gaseous Mo(PF3)4⁻, doublet, anion of: tetrakis(trifluorophosphine)molybdenum
functional: ωB97X-D3(BJ)
minimum center–ligand bond length r(Mo–P): 2.189 angstrom
longest centre–ligand distance r_max(Mo–P): 2.290 angstrom
minimum P-Mo-P angle: 86 °
largest ∠P–Mo–P: 166 °

gaseous Mo(PF3)5⁺, doublet, cation of: pentakis(trifluorophosphine)molybdenum
functional: ωB97X-D3(BJ)
minimum center–ligand bond length r(Mo–P): 2.316 angstrom
longest centre–ligand distance r_max(Mo–P): 2.425 angstrom
minimum P-Mo-P angle: 85 °
largest ∠P–Mo–P: 179 °